Simulation summary

compound	symmetry	case	theory	remark	result
ordered Ge0.5SnSi1.5N4	Pm, monoclinic	-	PBEsol	doubtful	harmonic average of the effective mass of holes over crystal directions 1.792 m_e
MgCd2Cl6	P-31m	sheet, 1 layer	r2SCAN+D3(BJ)	doubtful	harmonic average of the effective mass of holes over crystal directions 1.485 m_e
alpha-MoTe2	-	two-dimensional (2D) nanosheet, 2L	LDA	doubtful	harmonic average of the effective mass of holes over crystal directions 7.592 m_e
Ba2SrCl6	P-62m, hexagonal	-	PBE+D4	-	harmonic average of the effective mass of holes over crystal directions 1.300 m_e; highest Gamma-point phonon wavenumber of the calculated cell 227.2 cm^-1; alloy formation enthalpy from the P-62m parent compounds BaCl2 and SrCl2 -6.378 meV atom⁻¹
Al5P2As3	I-4m2	-	PBEsol	-	harmonic average of the effective mass of holes over crystal directions 0.296 m_e; shear modulus (VRH average) 41.78 GPa; Hill-averaged Young's modulus 106.3 GPa; stiffness matrix element C11 142.3 GPa; stiffness matrix element C12 32.97 GPa
SnO	Pmn2_1, orthorhombic	-	LDA	-	harmonic average of the effective mass of holes over crystal directions 0.856 m_e
Sn2Se3S	R-3m	-	LDA	doubtful: the gap is so narrow that the bands may be inverted	harmonic average of the effective mass of holes over crystal directions 0.734 m_e
GeSiO4	Pmn21	-	r2SCAN	-	harmonic average of the effective mass of holes over crystal directions 1.292 m_e